We ran DFT-LDA on a sheet of Ti2S3Se (uniaxially strained by -2% along a shortest lattice vector) and found that its electron affinity (EA) is 6.09 eV. We ran HSE06 hybrid DFT on a sheet of MnNi2Cl6 and found that its electron affinity (EA) is 3.89 eV. We ran PBE+D4 on a sheet of In2SeS (+0.5% biaxial strain in its plane) (remark: doubtful) and found that its electron affinity (EA) is 4.41 eV. We ran r2SCAN meta-GGA on a sheet of InGaSSe (+0.5% biaxial strain in its plane) (remark: doubtful) and found that its electron affinity (EA) is 4.41 eV. When a sheet of LuNbN2Br2 is calculated with DFT (PBEsol) (remark: doubtful), the electron affinity (EA) is 5.91 eV. We ran r2SCAN meta-GGA on a sheet of MoTe2 (+1.5% uniaxial strain in its plane, at right angles to a shortest lattice vector) and found that its electron affinity (EA) is 4.00 eV. We ran r2SCAN meta-GGA on a sheet of Mo2S3Se and found that its electron affinity (EA) is 4.28 eV. When a sheet of WTeSe is calculated with DFT (PBEsol), the electron affinity (EA) is 3.44 eV. We ran DFT-LDA on a sheet of BiSb3S6 and found that its electron affinity (EA) is 5.46 eV. We ran PW91 on a sheet of GeBiSbSe4 and found that its electron affinity (EA) is 4.83 eV. We ran HSE06@PBE on a sheet of Sb2S3 (lattice fixed to that of Sb2Se3) and found that its electron affinity (EA) is 4.46 eV. When a sheet of GeSe is calculated with HSEsol, the electron affinity (EA) is 3.27 eV.